DFT results

Hf₃V₃GeSi₂ (P-62m, no. 189) was studied in DFT-PBEsol, where its polycrystalline shear wave velocity equals 2.970 km s⁻¹ and its Debye characteristic temperature from elastic data equals 392.9 K.